Computed values

With DFT (r2SCAN), we obtain for As substituting for N (site 1 of 4) in Ga2Al5N7 in Imm2 (7.14% As) a length of lattice vector a of 3.186 Å, a cell length b of 22.34 Å, a unit-cell parameter c of 4.458 Å, a ⟨d⟩ from the doped site to its 4 NNs of 2.261 Å and a lattice volume change on a per-atom basis of 5.991 %.
Calculations on substitutional N on the B site (NB) in Hf4BC3 in Pm-3m (1-in-4 replacement) with DFT (r2SCAN) yield a N(E) within ~0.4 eV of EF of 0.202 states/eV per atom.
With DFT-LDA, we obtain for the (101) surface of FeIn2S4 in I-42m (4.9 Å film) (remark: doubtful: it includes the strain energy of another functional's geometry) a surface formation energy of 0.50 J/m^2.
Calculations on Mg3RhPt2In3 in P-62m with DFT (PBEsol) yield a lowest zone-centre optic mode frequency (negative when imaginary) of 63.68 cm^-1.
Calculations on neutral antisite Ag on the Cu sublattice (AgCu) in LaAgCuGe2 in I-4m2 (25-atom cell, chemical potentials of the pure elements) with hybrid DFT (HSE06) (remark: doubtful: it includes the strain energy of another functional's geometry) yield an E_f of 0.16 eV.
With HSEsol, we obtain for substitutional Be on the Zn site (BeZn) in chalcopyrite ZnGeAs2 (1-in-8 replacement) a theoretical widest DOS gap near the Fermi level EF of 1.095 eV and a theoretical HOMO-LUMO gap of 1.095 eV. In experiments on undoped ZnGeAs2 (I-42d), the band gap is 1.15 eV.
With SCAN+rVV10, we obtain for substitutional Te on the Cu site (TeCu) in chalcopyrite CuAlS2 (1-in-8 replacement) a net spin magnetic moment per cell of 0.997 μ_B and a max. atomic spin moment ms of 0.284 μ_B.
With HISS, we obtain for a neutral Ta vacancy defect (VTa) (next to 4 Mo and 10 Ta) in Ta3Mo in P4/nmm (32-site supercell) a N(E) within ~0.4 eV of EF of 0.894 states/eV per atom.
With hybrid DFT (HSE06), we obtain for a MgRhPdZn(1 1 0) slab in F-43m (thickness t = 6.4 Å) (remark: doubtful: it includes the strain energy of another functional's geometry) a surface formation energy of 1.52 J/m^2.
With DFT (r2SCAN), we obtain for a MgCo4Sn6(0 0 1) slab in I-42m (thickness t = 14.0 Å) a surface formation energy of 1.12 J/m^2.
With DFT (r2SCAN), we obtain for Ni8P in I4/mmm a magnetic moment of 0.45 μB per atom.
Calculations on a neutral Al vacancy defect (VAl) (12-fold site) in ZrFe4Al8 in C2/m (26-site supercell) with DFT (PBEsol) (remark: doubtful: it relaxed to a cell whose proportions differ from the given one's by over 8%) yield a N(E) within ~0.4 eV of EF of 0.629 states/eV per atom, a degree of spin polarisation around EF of -20.36 %, a net spin magnetic moment per cell of 9.902 μ_B and a max. atomic spin moment ms of 1.420 μ_B.
With hybrid DFT (HSE06), we obtain for a neutral O vacancy defect (VO) (site 4 of 14) in alpha-Y2Si2O7 in P-1 (44-site supercell) a theoretical widest DOS gap near the Fermi level EF of 3.999 eV and a theoretical HOMO-LUMO gap of 3.999 eV.
With DFT (r2SCAN), we obtain for ZnCd3Ga2N2O4 in P1 a me* of 0.12 m₀.
With Stillinger-Weber (force field), we obtain for Cd2HgTe3 in Cmc21 an atomic volume of 33.9 Å3/atom.
Calculations on a MgAs2O6(11-20) slab in P-31m (thickness t = 4.8 Å) with DFT (PBEsol) yield an ionization energy of 7.71 eV.